## gas-phase reaction W(NtBu)2Cl2 → W(NtBu)2Cl + Cl
ωB97M-V//PBE0-D3(BJ) results
bond dissociation enthalpy (BDE) at 298 K: 434.8 kJ mol⁻¹
reaction Gibbs energy, ΔrG, at T = 298 K and p = 1 bar: 388 kJ mol⁻¹
reaction Gibbs energy, ΔrG, at T = 500 K and p = 1 bar: 356 kJ mol⁻¹
reaction Gibbs energy, ΔrG, at T = 700 K and p = 1 bar: 324 kJ mol⁻¹

## cubic GaP (F-43m), scandium replacing gallium at the intrinsic stacking fault on the (111) plane, charge 0, relative to its site in the bulk
r2SCAN (VASP) results
remark: not checked against measurements
E_site at d = 0.4 Å from the fault center (cation-face side, hexagonal layer): -0.115 eV
site energy at 2.8 Å from the fault center toward the anion face (hexagonal stacking): -0.053 eV
site energy at 3.6 Å from the fault center toward the cation face (cubic stacking): -0.070 eV
relative defect energy ΔE at a cubic (k) site 5.9 Å from the fault mid-plane towards the anion-polar face: 0.001 eV
site energy at 9.9 Å from the fault center toward the cation face (cubic stacking): -0.001 eV

## propane adsorbed on α-cristobalite SiO2(101) with 4.9 single silanols per nm², coverage 0.61 per nm², intact
ωB97M-V//r2SCAN+rVV10 results
remark: the same calculation in r2SCAN+rVV10 missed its lab check
binding energy to the surface (negative if bound): -0.34 eV

## the gas-phase dissociative ionization e⁻ + CFClBr2 → CFBr2⁺ + Cl + 2 e⁻
B2GP-PLYP-D3(BJ)//ωB97X-D3(BJ) results
remark: this method's mean absolute error is over its lab check's limit
Eth (thermochemical, 0 K): 11.05 eV

## gaseous Ru(CO)4(NMe3), name: tetracarbonyl(trimethylamine)ruthenium
binary-encounter-Bethe (BEB) theory on Hartree-Fock orbitals with an ωB97M-V threshold results
remark: not checked against measurements; Hartree-Fock's electronic state may differ from DFT's
peak electron-impact total ionization cross section (TICS): 25.4 Å²
E(σ_max) for electron-impact ionization: 86 eV

## a-In–Ga–Zn–O with cation ratio In:Ga:Zn = 1:1:2, 36 Zn atoms, defect-free, quenched sample 3
r2SCAN with semicore states results
remark: such values missed their lab check; a learned potential made the glass
overall mean magnitude of the ⁶⁷Zn NMR quadrupolar coupling C_Q: 20.7 MHz
mean absolute ⁶⁷Zn quadrupolar coupling constant C_Q over the 28 sites coordinated by 4 O atoms: 21.2 MHz
mean absolute ⁶⁷Zn quadrupolar coupling constant C_Q over the 7 sites coordinated by 5 O atoms: 20.8 MHz

## restructured clean m-HfO₂(001) after adsorption of 17.1 HF molecules per nm², 1.05 nm² cell
RPBE//r2SCAN+rVV10 results
remark: a rebuilt layer, which a real surface needn't reach
vacuum potential energy step change from the unmodified surface, relative to the deep-slab potential: -1.01 eV

## gaseous AlMe3(py), name: trimethyl(pyridine)aluminium
binary-encounter-Bethe (BEB) theory on Hartree-Fock orbitals with an ωB97M-V threshold results
remark: not checked against measurements
total electron-impact ionization cross section Q_ion(10 eV): 0.329 Å²
total electron-impact ionization cross section Q_ion(12 eV): 1.28 Å²
total electron-impact ionization cross section Q_ion(15 eV): 3.80 Å²
total electron-impact ionization cross section Q_ion(20 eV): 9.02 Å²
total electron-impact ionization cross section Q_ion(30 eV): 16.6 Å²
total electron-impact ionization cross section Q_ion(50 eV): 22.8 Å²

## cubic Al₃Sc (Pm-3m), substitutional Fe solute on the Sc site at a coherent (111) twin boundary
RPBE on r2SCAN geometries results
remark: not checked against measurements; the reference site may not be converged
E_seg at the site nearest the fault plane, negative for binding: 0.017 eV
segregation energy at the lowest-energy site near the fault (negative = bound): -0.169 eV

## Ru_Pd substitutional defect in amorphous Pd₈₀Si₂₀, mean over sites
DFT (r2SCAN) results
remark: a learned potential made the glass
Bader charge of Ru: -0.20 e
Bader atomic volume of Ru: 15.8 Å^3
local moment on the Ru atom: 0.6 μ_B
d_min(Ru–X), X = any neighbouring atom: 2.35 angstrom

## hexagonal GaN (P6₃mc), Ni substituting for Ga at an a-type threading edge dislocation (TED), Burgers vector 1/3⟨11-20⟩, line along [0001], glide plane (1-100), core structure: 5/7 ring, one defect per 10.4 Å of line
dielectric-dependent r2SCAN hybrid on r2SCAN geometries results
remark: the same calculation in r2SCAN missed its lab check in Si
defect–dislocation binding energy (>0 attractive), Fermi level 51% up the band gap, core charge +1, bulk charge 0: 1.85 eV

## H-covered 2×1 Si₀.₂₅Ge₀.₇₅(001) surface, reaction H* + H* → H2(g) (recombinative desorption) at neighbouring atoms of two dimers in one row (Si-H and Si-H), 2.51 nm² cell
RPBE//r2SCAN+rVV10 results
remark: r2SCAN+rVV10 missed its lab check on barriers; one random arrangement of the alloy
Ea: 2.15 eV
Eb,rev referenced to the adsorbed products: 0.04 eV
effective energy barrier including the desorption step (largest climb from any state to any later state): 2.15 eV